{"formula": "indium(III) selenide (In2Se3)", "sg": "Fddd", "xc": "r2SCAN+rVV10", "density [g/cm³]": 5.96, "energy above competing phases [meV/atom]": 21, "cohesive energy [eV/atom]": 3.32, "measured": "In2Se3 (P63/mmc): density = 5.67 g/cm³; In2Se3 (phase not stated): cohesive energy = 3.05 eV per atom (heats of formation)"}
{"formula": "As2 Ge1 O7", "sg": "P21", "xc": "r2SCAN meta-GGA", "density [g/cm³]": 4.22, "energy above competing phases [meV/atom]": 15, "cohesive energy [eV/atom]": 4.30}
{"formula": "LuInZr2N2", "sg": "P63/mmc", "xc": "r2SCAN meta-GGA", "density [g/cm³]": 8.63, "energy above competing phases [meV/atom]": 40, "cohesive energy [eV/atom]": 6.08, "states at Fermi level [per eV per atom]": 0.51}
{"formula": "Be1 S2 Sr1", "sg": "I-42d", "xc": "r2SCAN meta-GGA", "density [g/cm³]": 3.30, "energy above competing phases [meV/atom]": 166, "cohesive energy [eV/atom]": 4.55}
{"formula": "silver bifluoride (AgHF2)", "sg": "I4/mcm", "xc": "r2SCAN meta-GGA", "density [g/cm³]": 5.53, "energy above competing phases [meV/atom]": -22, "cohesive energy [eV/atom]": 3.17}
{"formula": "ordered K0.5Na0.5AgZnSiO4", "sg": "P1", "xc": "r2SCAN meta-GGA", "density [g/cm³]": 4.66, "energy above competing phases [meV/atom]": 34, "cohesive energy [eV/atom]": 4.63}
{"formula": "barium cerate (BaCeO3)", "sg": "Imma", "xc": "r2SCAN meta-GGA", "density [g/cm³]": 6.30, "energy above competing phases [meV/atom]": -38, "cohesive energy [eV/atom]": 6.33, "measured": "BaCeO3 (tetragonal): density = 6.363 g/cm³"}
{"formula": "Se1 Ta2", "sg": "C2/m", "xc": "r2SCAN meta-GGA", "density [g/cm³]": 11.87, "energy above competing phases [meV/atom]": 38, "cohesive energy [eV/atom]": 6.64, "states at Fermi level [per eV per atom]": 0.47}
{"formula": "WCo2Rh", "sg": "Cmcm", "xc": "r2SCAN meta-GGA", "density [g/cm³]": 13.46, "energy above competing phases [meV/atom]": 64, "cohesive energy [eV/atom]": 5.73, "states at Fermi level [per eV per atom]": 0.51}
{"formula": "B4 Fe1 Th1", "sg": "Pbam", "xc": "r2SCAN meta-GGA", "density [g/cm³]": 8.57, "energy above competing phases [meV/atom]": 60, "cohesive energy [eV/atom]": 6.39, "states at Fermi level [per eV per atom]": 0.27}
{"formula": "Bi1 Lu1 O4", "sg": "P2/c", "xc": "r2SCAN meta-GGA", "density [g/cm³]": 9.81, "energy above competing phases [meV/atom]": -19, "cohesive energy [eV/atom]": 5.18}
{"formula": "Ga1 Ni16 Si31", "sg": "I-43m", "xc": "r2SCAN meta-GGA", "density [g/cm³]": 5.00, "energy above competing phases [meV/atom]": -1, "cohesive energy [eV/atom]": 4.98, "states at Fermi level [per eV per atom]": 0.25}
{"formula": "CaZn3Ti4O12", "sg": "Im-3", "xc": "r2SCAN meta-GGA", "density [g/cm³]": 5.01, "energy above competing phases [meV/atom]": 44, "cohesive energy [eV/atom]": 5.77}
{"formula": "B1 Ca4 Ga5 Hf2 La2 O28 Si4", "sg": "C2", "xc": "HSE06 hybrid DFT", "density [g/cm³]": 4.97, "energy above competing phases [meV/atom]": 33}
{"formula": "Be1 Mg1 Te2", "sg": "I-42d", "xc": "r2SCAN+rVV10", "density [g/cm³]": 4.37, "energy above competing phases [meV/atom]": 38, "cohesive energy [eV/atom]": 3.38}
{"formula": "CdSnAs2", "sg": "R3m", "xc": "r2SCAN+rVV10", "density [g/cm³]": 5.60, "energy above competing phases [meV/atom]": 68, "cohesive energy [eV/atom]": 2.84, "states at Fermi level [per eV per atom]": 0.12, "measured": "CdSnAs2 (chalcopyrite, I-42d): density = 5.72 g/cm³"}
{"formula": "GeH6C2P2O6", "sg": "P63", "xc": "r2SCAN+rVV10", "density [g/cm³]": 2.28, "energy above competing phases [meV/atom]": -2, "cohesive energy [eV/atom]": 4.64}
{"formula": "N4 Ta1 Zr3", "sg": "Cmmm", "xc": "r2SCAN meta-GGA", "density [g/cm³]": 9.10, "cohesive energy [eV/atom]": 7.23, "states at Fermi level [per eV per atom]": 0.355}
{"formula": "Ba1 Lu2 O7 Pr2", "sg": "Cmc21", "xc": "r2SCAN+rVV10", "density [g/cm³]": 7.81, "energy above competing phases [meV/atom]": 4}
{"formula": "Bi8 Mo4 O25", "sg": "P1", "xc": "r2SCAN+rVV10", "density [g/cm³]": 7.55, "energy above competing phases [meV/atom]": 75, "cohesive energy [eV/atom]": 4.78}
{"formula": "Li2MgMnSc2O6", "sg": "Fddd", "xc": "r2SCAN+U", "density [g/cm³]": 3.84, "energy above competing phases [meV/atom]": 22}
{"formula": "RbNaLiTlF6", "sg": "P21/c", "xc": "r2SCAN meta-GGA", "density [g/cm³]": 4.86, "energy above competing phases [meV/atom]": 62, "cohesive energy [eV/atom]": 3.70}
{"formula": "CaAuTlIn", "sg": "Pmma", "xc": "r2SCAN meta-GGA", "density [g/cm³]": 9.38, "energy above competing phases [meV/atom]": 54, "cohesive energy [eV/atom]": 3.02, "states at Fermi level [per eV per atom]": 0.35}
{"formula": "Li4La3Ag4As6", "sg": "Cm", "xc": "r2SCAN meta-GGA", "density [g/cm³]": 6.20, "energy above competing phases [meV/atom]": 7, "cohesive energy [eV/atom]": 3.67, "states at Fermi level [per eV per atom]": 0.25}